Computed values

rev-vdW-DF2//r2SCAN+rVV10 predicts that PH3 adsorbed on buckled-dimer p(2×2) phase of the clean (100) face of germanium (1.28 nm² supercell) (remark: this method missed its lab check on desorption) has an E_ads of the molecule (negative = bound) of -0.82 eV.